crystal; symmetry; case; method; remark; result
hexagonal Si2 Ta1; P6222, no. 180; H_i diffusion; r2SCAN meta-GGA; not checked against measurements; "3D migration energy barrier Em without zero-point correction 0.55 eV; 3D migration energy barrier Em with zero-point correction 0.51 eV"
cubic C1 Ta1; Fm-3m, no. 225; S_i diffusion, in its equilibrium configuration S kicks out a host C atom and occupies its site; PBEsol on rescaled r2SCAN geometries; "not checked against measurements; the small cell strains the interstitial, raising its energy; the small cell strains the saddle, raising its energy"; "3D migration energy barrier Em without zero-point correction 2.74 eV; activation energy for three-dimensional migration including r2SCAN zero-point energy 2.74 eV"
hexagonal Si3 Ti5; P63/mcm, no. 193; C_i diffusion; r2SCAN meta-GGA; "not checked against measurements; a lower path may have been missed"; "3D migration energy barrier Em without zero-point correction 3.87 eV; 3D migration energy barrier Em with zero-point correction 3.85 eV"
Ru2Al3; I4/mmm; He migration by the interstitial mechanism; r2SCAN+rVV10 on rescaled r2SCAN geometries; "not checked against measurements; reaching this path from the most stable site may cost more"; "3D migration energy barrier Em without zero-point correction 1.21 eV; activation energy for three-dimensional migration including r2SCAN zero-point energy 1.19 eV"
cubic Co1 Si1; P213, no. 198; H_i diffusion; PBEsol on rescaled r2SCAN geometries; "not checked against measurements; one hop wasn't confirmed by a DFT saddle, so a barrier may be higher"; "3D migration energy barrier Em without zero-point correction 0.99 eV; activation energy for three-dimensional migration including r2SCAN zero-point energy 0.99 eV"
Re; P63/mmc; O migration by the interstitial mechanism; RPBE on rescaled r2SCAN geometries; "the same calculation in r2SCAN missed its lab check on diffusivities; reaching this path from the most stable site may cost more"; "3D migration energy barrier Em without zero-point correction 1.43 eV; activation energy for three-dimensional migration including r2SCAN zero-point energy 1.38 eV"
tetragonal Al1 N2 Ti1; I41/amd, no. 141; C_i diffusion, in its equilibrium configuration C kicks out a host N atom and occupies its site; r2SCAN+rVV10 on rescaled r2SCAN geometries; not checked against measurements; "3D migration energy barrier Em without zero-point correction 2.53 eV; activation energy for three-dimensional migration including r2SCAN zero-point energy 2.48 eV"
tetragonal Ta; P42/mnm, no. 136; S_i diffusion; r2SCAN meta-GGA; not checked against measurements; "3D migration energy barrier Em without zero-point correction 1.17 eV; 3D migration energy barrier Em with zero-point correction 1.16 eV"
cubic C1 Ti1; Fm-3m, no. 225; N_i diffusion, in its equilibrium configuration N kicks out a host C atom and occupies its site; RPBE on rescaled r2SCAN geometries; "not checked against measurements; the lowest interstitial has a host atom off its site, which may take a high barrier to reach; in the undisturbed crystal it would dissolve less, bind to vacancies much more strongly and perhaps move faster"; "3D migration energy barrier Em without zero-point correction 2.89 eV; activation energy for three-dimensional migration including r2SCAN zero-point energy 2.88 eV"
orthorhombic Si2 Zr1; Cmcm, no. 63; F_i diffusion; r2SCAN meta-GGA; not checked against measurements; "3D migration energy barrier Em without zero-point correction 1.48 eV; 3D migration energy barrier Em with zero-point correction 1.47 eV"
cubic N1 Zr1; Fm-3m, no. 225; He_i diffusion; r2SCAN+rVV10 on rescaled r2SCAN geometries; not checked against measurements; "3D migration energy barrier Em without zero-point correction 1.08 eV; activation energy for three-dimensional migration including r2SCAN zero-point energy 1.07 eV"
NiSi; Pnma; B migration by the interstitial mechanism; RPBE on rescaled r2SCAN geometries; "not checked against measurements; the barrier for three-dimensional diffusion is at rougher settings; one hop wasn't confirmed by a DFT saddle, so a barrier may be higher"; "3D migration energy barrier Em without zero-point correction 0.98 eV; activation energy for three-dimensional migration including r2SCAN zero-point energy 0.97 eV"